Computed values

Task: estimate the vdW-DF-cx result for a neutral zinc-on-boron antisite in tetragonal LaIr2Zn2B [No. 123] (24-atom cell, from the pure elements) (remark: doubtful: it includes the strain energy of another functional's geometry).
Answer: E_f 2.33 eV